| Formula | Symmetry | Theory | Result |
|---|---|---|---|
| Y5AgS8 | I-4 | r²SCAN | stiffness coefficient c11 119 GPa; stiffness coefficient c12 23.2 GPa; stiffness coefficient c13 45.7 GPa; stiffness coefficient c33 153 GPa; stiffness coefficient c44 32.9 GPa; stiffness coefficient c66 11.0 GPa |
| monoclinic CsVP₂S₇ | C2 | r2SCAN and HSE06 | stiffness coefficient c11 74.0 GPa; stiffness coefficient c12 12.4 GPa; stiffness coefficient c13 7.2 GPa; stiffness coefficient c22 44.8 GPa; stiffness coefficient c23 3.7 GPa; stiffness coefficient c33 16.4 GPa |
| tetragonal Ga₂SiS | I4̄2d | r²SCAN | stiffness coefficient c11 104 GPa; stiffness coefficient c12 54.7 GPa; stiffness coefficient c13 48.3 GPa; stiffness coefficient c33 110 GPa; stiffness coefficient c44 51.4 GPa; stiffness coefficient c66 56.2 GPa |
| rhombohedral NiCo₄VS₈ | R3m | r2SCAN+U and HSE06 | stiffness coefficient c11 143 GPa; stiffness coefficient c12 62.9 GPa; stiffness coefficient c13 68.3 GPa; stiffness coefficient c22 186 GPa; stiffness coefficient c23 72.3 GPa; stiffness coefficient c33 187 GPa |
| monoclinic Pb₃Zr₂TiO₉ | Cm | r²SCAN | stiffness coefficient c46 12.9 GPa |
| SrTaO2N | Cc | r²SCAN | stiffness coefficient c44 61.4 GPa; stiffness coefficient c55 106 GPa; stiffness coefficient c66 74.2 GPa; stiffness coefficient c15 18.3 GPa; stiffness coefficient c25 26.0 GPa; stiffness coefficient c35 23.3 GPa |
| monoclinic Cu₃P₁₁ | Cm | r²SCAN | stiffness coefficient c11 125 GPa; stiffness coefficient c12 36.7 GPa; stiffness coefficient c13 47.5 GPa; stiffness coefficient c22 169 GPa; stiffness coefficient c23 24.1 GPa; stiffness coefficient c33 154 GPa |
| orthorhombic bismuth indate | Pna2₁ | r²SCAN | stiffness coefficient c44 54.4 GPa; stiffness coefficient c55 62.8 GPa; stiffness coefficient c66 54.2 GPa |
| orthorhombic AsPO₅ | P2₁2₁2₁ | r²SCAN | stiffness coefficient c11 289 GPa; stiffness coefficient c12 66.3 GPa; stiffness coefficient c13 90.6 GPa; stiffness coefficient c22 128 GPa; stiffness coefficient c23 101 GPa; stiffness coefficient c33 207 GPa |
| orthorhombic Ag₃(NO₃)₂(N₃) | Cmc2₁ | r²SCAN | stiffness coefficient c11 71.4 GPa; stiffness coefficient c12 25.6 GPa; stiffness coefficient c13 39.4 GPa; stiffness coefficient c22 33.2 GPa; stiffness coefficient c23 36.5 GPa; stiffness coefficient c33 76.4 GPa |
| orthorhombic lithium aluminum diselenide | Pna2₁ | r²SCAN | stiffness coefficient c44 20.6 GPa; stiffness coefficient c55 15.7 GPa; stiffness coefficient c66 22.6 GPa |
| CuAu-ordered GaAlAs₂ | P4̄m2 | r²SCAN | stiffness coefficient c11 144 GPa; stiffness coefficient c12 25.8 GPa; stiffness coefficient c13 53.0 GPa; stiffness coefficient c33 117 GPa; stiffness coefficient c44 58.8 GPa; stiffness coefficient c66 32.1 GPa |